compound & space group & method & remark & result \\
\hline
SnPd$_6$V & No. 123 & r²SCAN & - & maximum atomic magnetic moment μ$_{max}$ 1.70 μB; μ$_{0M}$ 0.00 T; absolute value of the spin polarization at E$_F$ 0.00 %; E(lowest non-FM order) − E(FM) -18 meV per magnetic atom \\
rhombohedral Al$_{2}$RuVO$_{6}$ & R3 & r2SCAN+U & - & maximum atomic magnetic moment μ$_{max}$ 1.51 μB; μ$_{0M}$ 0.00 T; E(lowest non-FM order) − E(FM) -31 meV per magnetic atom \\
Bi2CuO6 & P21/c & r²SCAN & - & maximum atomic magnetic moment μ$_{max}$ 0.79 μB; μ$_{0M}$ 0.12 T; absolute value of the spin polarization at E$_F$ 84 %; E(lowest non-FM order) − E(FM) 8 meV per magnetic atom \\
monoclinic Cu$_{2}$PtRuO$_{5}$ & Pm & r²SCAN & - & maximum atomic magnetic moment μ$_{max}$ 0.82 μB; μ$_{0M}$ 0.02 T; absolute value of the spin polarization at E$_F$ 35 % \\
tetragonal Y$_{4}$MnN$_{5}$ & I4/m & r²SCAN & the magnetic order is undecided & maximum atomic magnetic moment μ$_{max}$ 3.65 μB; μ$_{0M}$ 0.00 T; E(lowest non-FM order) − E(FM) 0.0 meV per magnetic atom \\
CrSbO$_3$ & No. 62 & r2SCAN+U & - & maximum atomic magnetic moment μ$_{max}$ 2.44 μB; μ$_{0M}$ 0.00 T; E(lowest non-FM order) − E(FM) -4 meV per magnetic atom \\
Nb$_2$SeO$_6$ & No. 71 & r2SCAN+rVV10 & - & maximum atomic magnetic moment μ$_{max}$ 0.26 μB; μ$_{0M}$ 0.00 T; E(lowest non-FM order) − E(FM) -25 meV per magnetic atom \\
Sn$_2$AlMn$_{12}$Nb$_2$Ti$_7$ & No. 164 & r²SCAN & the magnetic order is undecided & maximum atomic magnetic moment μ$_{max}$ 3.15 μB; μ$_{0M}$ 0.42 T; absolute value of the spin polarization at E$_F$ 21 % \\
ZnCoMn$_2$ & No. 44 & r²SCAN & the magnetic order is undecided & maximum atomic magnetic moment μ$_{max}$ 3.56 μB; μ$_{0M}$ 0.00 T; absolute value of the spin polarization at E$_F$ 0.00 %; E(lowest non-FM order) − E(FM) -97 meV per magnetic atom \\
TlV$_4$LiC$_{42}$S$_8$ & No. 143 & r²SCAN & - & maximum atomic magnetic moment μ$_{max}$ 0.98 μB; μ$_{0M}$ 0.00 T; absolute value of the spin polarization at E$_F$ 0.00 %; E(lowest non-FM order) − E(FM) -39 meV per magnetic atom \\
BaLaNb2O7 & Imma & r²SCAN & - & maximum atomic magnetic moment μ$_{max}$ 0.28 μB; μ$_{0M}$ 0.07 T; absolute value of the spin polarization at E$_F$ 100 %; E(lowest non-FM order) − E(FM) 16 meV per magnetic atom \\
RuZnY$_2$O$_6$ & No. 14 & r²SCAN & the magnetic order is undecided & maximum atomic magnetic moment μ$_{max}$ 1.10 μB; μ$_{0M}$ 0.00 T; E(lowest non-FM order) − E(FM) -1 meV per magnetic atom \\